First-principles data

formula & space group & system & theory & remark & result & observed \\
\hline
titanium tantalum niobium carbide TiTaNbC3 & P-3m1, no. 164 & P-3m1 ordering, 33% unlike pairs & PET-OMat-S (machine-learned potential) & - & volume 11.0 Å3/atom & - \\
MgZnAsI & P3m1 & - & PET-MAD-S 1.6+D3(BJ) (machine-learned potential) & - & shear modulus (VRH average) 12.50 GPa; Young's modulus (Voigt–Reuss–Hill average) 32.85 GPa; C11 77.43 GPa; C12 31.11 GPa; C13 7.60 GPa; C33 40.61 GPa & - \\
trigonal selenium & P3_221, no. 154 & under +4.5% shear between [1-100] and [0001] & r2SCAN+D3(BJ) & doubtful: it relaxed to a cell whose proportions differ from the given one's by over 8% & calculated band gap E_g 1.02 eV & unstrained Se (grey (trigonal), P3121): band gap = 1.8 eV \\
MnFeCo2 intermetallic & Imm2, no. 44 & biaxially strained by -2.4% in the (001) plane & DFT-PBEsol & - & volume 10.7 Å3/atom & - \\
TiV3O8 & P2/m & -1.5% biaxial strain in the (001) plane & DFT-PBEsol & - & lattice parameter a 4.485 Å; cell length b 2.801 Å; cell length c 9.290 Å; density ρ 4.678 g/cm3; average nearest-neighbor distance 1.896 Å; minimum distance from V to its nearest neighbors 1.879 Å & - \\
TiNbCu4 intermetallic & Amm2, no. 38 & biaxially strained by -0.5% in the (001) plane & DFT-PBEsol & - & calculated band gap E_g 0.00 eV & - \\
Ni2Ag3Al3 intermetallic & P4mm, no. 99 & using the Ni2Cu3Al3 cell parameters & DFT-PBEsol & - & average nearest-neighbor distance 2.453 Å; d_avg (Ag site to first-shell neighbours) 2.559 Å & - \\
Zr3Si & P42/n & - & DFT-r2SCAN & - & ΔH_f -0.61 eV per atom & formation enthalpy = -52 kcal/mol, or -0.564 eV/atom (single crystal, 298.15 K) \\